r2SCAN meta-GGA predicts that Ir-193 Moessbauer spectrometry of Mg₂IrCu (Fm3̄m) has an Ir isomer shift relative to Ir metal of 0.74 mm/s and an electric quadrupole splitting at the iridium nucleus of 0.00 mm/s.
r2SCAN meta-GGA predicts that Ir-193 Moessbauer spectrometry of La₂IrAu₃Ge₄ (P4mm) has an Ir isomer shift relative to Ir metal of 0.21 mm/s.
r²SCAN+rVV10 gives Ir-193 Moessbauer spectrometry of Co₂IrNb₄Se₁₂ (C2/m) an Ir isomer shift relative to Ir metal of -0.94 mm/s.
r2SCAN meta-GGA predicts that Ir-193 Moessbauer spectrometry of KIr₂F₁₁ (I4/mcm) has an Ir isomer shift relative to Ir metal of -0.54 mm/s.
r2SCAN meta-GGA predicts that Ir-193 Moessbauer spectrometry of InGeIrO₆ (P3̄1c) has an Ir isomer shift relative to Ir metal of -0.15 mm/s.
r2SCAN meta-GGA gives Ir-193 Moessbauer spectrometry of Sc₄IrSb (P2₁/m) an Ir isomer shift relative to Ir metal of 2.31 mm/s.
r2SCAN meta-GGA gives Ir-193 Moessbauer spectrometry of CrNi₃Ir (P2₁/m) an Ir isomer shift relative to Ir metal of 1.08 mm/s.
r2SCAN meta-GGA predicts that Ir-193 Moessbauer spectrometry of Nb₂Cr₃Ir (P6₃/mmc) has an Ir isomer shift relative to Ir metal of 2.01 mm/s.
r2SCAN meta-GGA gives Ir-193 Moessbauer spectrometry of La₂IrZn₂ (C2/m) an Ir isomer shift relative to Ir metal of 2.01 mm/s.
r2SCAN meta-GGA predicts that the 193Ir Mössbauer spectrum of Y3Mg3IrPd2 (P-62m) has an Ir isomer shift relative to Ir metal of 1.82 mm/s.
r²SCAN+rVV10 predicts that Ir-193 Moessbauer spectrometry of Th₂IrI₂ (C2/m) has an Ir isomer shift relative to Ir metal of 3.94 mm/s.
r2SCAN meta-GGA gives Ir-193 Moessbauer spectrometry of Pa₂Ir₆B (Fm3̄m) an Ir isomer shift relative to Ir metal of 0.22 mm/s.
r2SCAN meta-GGA gives Ir-193 Moessbauer spectrometry of La₂Fe₃IrGe₄ (P4̄m2) an Ir isomer shift relative to Ir metal of -0.22 mm/s.
r2SCAN meta-GGA predicts that Ir-193 Moessbauer spectrometry of Hf₃Zr₃IrSb₂ (P6̄2m) has an Ir isomer shift relative to Ir metal of 2.56 mm/s.
r2SCAN meta-GGA gives Ir-193 Moessbauer spectrometry of Y₂Sc₃Ir₂ (C2/m) an Ir isomer shift relative to Ir metal of 2.73 mm/s.
r2SCAN meta-GGA predicts that Ir-193 Moessbauer spectrometry of SrIrPdGa₂ (P4/nmm) has an Ir isomer shift relative to Ir metal of 1.00 mm/s.